Calculated properties

Q: What does harmonic transition-state theory on RPBE//rev-vdW-DF2 give for Si2H6(a) → SiH3SiH2(a) + H(a) on the Mo(110) surface with a preadsorbed fluorine density of 7.1 atoms/nm² (1.12 nm² cell) (remark: the layer rearranges into a higher form than its reference, and a lower one may exist; an adsorbate has partly split)?
A: The log10 of the reverse rate coefficient in s⁻¹ per surface site at 300 °C, for unit coverages of the reacting species is 11.2.

Task: estimate the harmonic transition-state theory on r2SCAN+rVV10//rev-vdW-DF2 result for the reaction Al(EtCp)I2* → AlI2* + (EtCp)* on Al-terminated Ni2Al3(10-11) (remark: the same calculation in rev-vdW-DF2 missed its lab check on barriers).
Answer: log10 of the reverse rate coefficient in s⁻¹ per surface site at 300 °C, for unit coverages of the reacting species 7.8 and base-10 logarithm of the reactive sticking coefficient at 300 °C 0.0

Task: estimate the harmonic transition-state theory on optB88-vdW//rev-vdW-DF2 result for the reaction Si3H8* → SiH3SiHSiH3* + H* on Ni-terminated δ-Ni2Si(100) (axes b < a < c) precovered with 13.4 Si per nm² (1.05 nm² cell) (remark: the same calculation in rev-vdW-DF2 missed its lab check on clean surfaces' barriers; the surface itself rearranges).
Answer: log10 of the reverse rate coefficient in s⁻¹ per surface site at 300 °C, for unit coverages of the reacting species -2.8

Q: What does harmonic transition-state theory on rev-vdW-DF2 give for the reaction ZrCp2Cl2* + AlCl2* → ZrCp2Cl* + AlCl3* on Al-terminated D023-ZrAl3(110) (remark: this method missed its lab check on barriers)?
A: The log10 of the reverse rate coefficient in s⁻¹ per surface site at 300 °C, for unit coverages of the reacting species is 9.0.

Q: What does harmonic transition-state theory on RPBE//rev-vdW-DF2 give for CH3OH* → CH2OH* + H* on Ir(111) precovered with 3.9 CO/nm² (1.03 nm² cell)?
A: The log10 of the reverse rate coefficient in s⁻¹ per surface site at 300 °C, for unit coverages of the reacting species is 6.0.

Task: estimate the harmonic transition-state theory on r2SCAN+rVV10//rev-vdW-DF2 result for the reaction Si3H8* → SiH3SiH2SiH2* + H* on Ni/Si-terminated NiSi(111) precovered with 1.3 iPr-amd per nm² (1.54 nm² cell, iPr-amd: N,N'-diisopropylacetamidinate) (remark: the same calculation in rev-vdW-DF2 missed its lab check on clean surfaces' barriers; getting through the layer probably has a higher barrier).
Answer: log10 of the reverse rate coefficient in s⁻¹ per surface site at 300 °C, for unit coverages of the reacting species 1.2 and decadic logarithm of the reactive sticking coefficient at 300 °C in the absence of blocking by the layer -0.1

Task: estimate the harmonic transition-state theory on RPBE//rev-vdW-DF2 result for the cleavage reaction N2H4(a) → 2 NH2(a) on the C2H5-covered Ru(0001) facet (5.9 C2H5 per square nanometre) (1.02 nm² cell).
Answer: log10 of the reverse rate coefficient in s⁻¹ per surface site at 300 °C, for unit coverages of the reacting species -0.9

Q: What does harmonic transition-state theory on r2SCAN+rVV10//rev-vdW-DF2 give for the reaction H2* + Cl* → HCl* + H* on Co/Si-terminated CoSi(100) precovered with 8.5 Cl per nm² (1.17 nm² cell) (remark: the same calculation in rev-vdW-DF2 missed its lab check on clean surfaces' barriers; the surface itself rearranges; the barrier may be too high, as the path starts above the reactants' lowest state; the slab's lower magnetic state isn't used)?
A: The log10 of the reverse rate coefficient in s⁻¹ per surface site at 300 °C, for unit coverages of the reacting species is -0.5.

Task: estimate the harmonic transition-state theory on RPBE//rev-vdW-DF2 result for the reaction AlH(CH3)2* → Al(CH3)2* + H* on Al-terminated Al3Ta(110) precovered with 3.6 N(CH3)2 per nm² (1.4 nm² cell) (remark: the layer rearranges into a higher form than its reference, and a lower one may exist).
Answer: log10 of the reverse rate coefficient in s⁻¹ per surface site at 300 °C, for unit coverages of the reacting species 6.1

Q: What does harmonic transition-state theory on rev-vdW-DF2 give for the reaction Si2H6* → 2 SiH3* on Si-terminated HfSi(210) (axes b < c < a) (remark: this method missed its lab check on barriers)?
A: The log10 of the reverse rate coefficient in s⁻¹ per surface site at 300 °C, for unit coverages of the reacting species is 7.2 and the base-10 logarithm of the reactive sticking coefficient at 300 °C is 0.0.

Q: What does harmonic transition-state theory on RPBE//rev-vdW-DF2 give for the reaction Ni(tmeda)(CH3)Cl* → Ni(tmeda)Cl* + CH3* on Al-terminated NiAl(100) (tmeda: tetramethylethylenediamine) (remark: the saddle has no imaginary mode on a rigid slab)?
A: The log10 of the reverse rate coefficient in s⁻¹ per surface site at 300 °C, for unit coverages of the reacting species is 1.7.

Task: estimate the harmonic transition-state theory on optB88-vdW//rev-vdW-DF2 result for the elementary step Al(CH3)2ClF* → Al(CH3)2Cl* + F* at the Al/Ru-terminated (110) surface of RuAl (remark: the same calculation in rev-vdW-DF2 missed its lab check on barriers; only an estimate, as no saddle converged).
Answer: log10 of the reverse rate coefficient in s⁻¹ per surface site at 300 °C, for unit coverages of the reacting species 8.3

Q: What does harmonic transition-state theory on rev-vdW-DF2 give for the reaction HfCp2N* → HfCpN* + (Cp)* on Hf/N-terminated HfN(100) (remark: this method missed its lab check on barriers)?
A: The log10 of the reverse rate coefficient in s⁻¹ per surface site at 300 °C, for unit coverages of the reacting species is 9.3.

Q: What does harmonic transition-state theory on RPBE//rev-vdW-DF2 give for the reaction CH3* → CH2* + H* on Si-terminated CoSi2(111) precovered with 5.4 CH3 per nm² (1.12 nm² cell) (remark: the surface itself rearranges; counts from the reactant's rearranged layer)?
A: The log10 of the reverse rate coefficient in s⁻¹ per surface site at 300 °C, for unit coverages of the reacting species is 7.5.

Q: What does harmonic transition-state theory on optB88-vdW//rev-vdW-DF2 give for SiH3CH3* → CH3* + SiH3* on Br-precovered, Si-terminated Mo3Si(110) (7.4 Br/nm²) (1.35 nm² cell) (remark: the same calculation in rev-vdW-DF2 missed its lab check on clean surfaces' barriers; the layer rearranges into a higher form than its reference, and a lower one may exist; an adsorbed state may be short-lived)?
A: The log10 of the reverse rate coefficient in s⁻¹ per surface site at 300 °C, for unit coverages of the reacting species is 11.6.

Q: What does harmonic transition-state theory on RPBE//rev-vdW-DF2 give for the reaction Rh(CH2CHCHCH2)(Cp)* → Rh(Cp)* + CH2CHCHCH2* on Rh(100) (remark: it probably has a faster way to split)?
A: The log10 of the reverse rate coefficient in s⁻¹ per surface site at 300 °C, for unit coverages of the reacting species is -2.9 and the base-10 logarithm of the reactive sticking coefficient at 300 °C is 0.0.